Calculated properties

Crystal	Space group	Case	experiment	Theory	Remark	Result
GeO	Cmce, no. 64	-	GeO (phase not stated): formation enthalpy = -254.98 kJ/mol (298 K)	r²SCAN+rVV10	doubtful: it includes the strain energy of another functional's geometry	formation energy per atom -1.02 eV per atom
GeSi3	R3m, no. 160	-	-	SevenNet-0 (machine-learned potential)	-	lowest Γ-point phonon frequency excluding acoustic modes (imaginary reported as negative) 117.4 1/cm
TiSi2	Immm, no. 71	-	TiSi2 (face-centred orthorhombic, Fddd): band gap = 0 eV (a metal, no gap)	r2SCAN	-	theoretical band gap Eg 0.00 eV
CsRbSnI6	F-43m	+1.5% uniaxial strain along [111]	-	HSE06	-	theoretical band gap Eg 0.72 eV
cubic SrZrO3	Pm-3m, no. 221	-	-	GW (G0W0 from PBE)	-	theoretical minimum direct band gap 5.298 eV
K2CuAs	Cmcm, no. 63	-	-	optB88-vdW	-	average volume per atom 27.4 A^3/atom
Cd4HgSe2Te3	Imm2	+1% biaxial strain in the (100) plane	-	Stillinger-Weber (force field)	-	average volume per atom 31.7 A^3/atom
Pb4Zn2SeTe5	Pm	-2.4% biaxial strain in the (010) plane	-	PET-MAD-S 1.6 (machine-learned potential)	-	average volume per atom 32.5 A^3/atom
SnSi5C4Ge2	P3m1, no. 156	under biaxial strain of +1% in the (10-10) plane	-	PBE	-	average volume per atom 14.9 A^3/atom
Na2Ge2Se5	Cmcm, no. 63	[010] axis strained uniaxially by -0.8%	-	r2SCAN	-	theoretical band gap Eg 1.92 eV
CdZrO3	Pm-3m, no. 221	-	-	PBEsol	-	shear modulus (VRH average) 62.06 GPa; polycrystalline Young's modulus (Hill) 165.9 GPa; stiffness matrix element C11 328.1 GPa; stiffness matrix element C12 89.95 GPa; stiffness matrix element C44 38.85 GPa; Poisson's ratio (Voigt–Reuss–Hill average) 0.337
SnSiO4	Cmmm, no. 65	-	-	LDA	-	average volume per atom 9.8 A^3/atom